{"formula": "Ag5Zn4", "sg": "I4/mmm", "case": "(110) surface", "xc": "r2SCAN meta-GGA", "work function [eV]": 4.39}
{"formula": "Pd2LaSb2(100) slab", "sg": "P4/nmm", "xc": "r2SCAN meta-GGA", "work function [eV]": 4.15}
{"formula": "CaZnBi2", "sg": "I4/mmm", "case": "(105) surface", "xc": "r2SCAN meta-GGA", "work function [eV]": 3.68}
{"formula": "Cu3Au-type InMg3(221) slab", "xc": "r2SCAN meta-GGA", "work function [eV]": 3.78}
{"formula": "PtPa2(130) slab", "sg": "Fmmm", "xc": "r2SCAN meta-GGA", "work function [eV]": 3.45}
{"formula": "PdMg4Sr(102) slab", "sg": "Pmma", "xc": "r2SCAN meta-GGA", "work function [eV]": 3.09}
{"formula": "CuPd6Mn2(001) slab", "sg": "P4_2/mnm", "xc": "r²SCAN+rVV10", "work function [eV]": 4.71}
{"formula": "Zr5CuBi3", "sg": "P63/mcm", "case": "(0001) surface", "xc": "r²SCAN+rVV10", "work function [eV]": 3.40}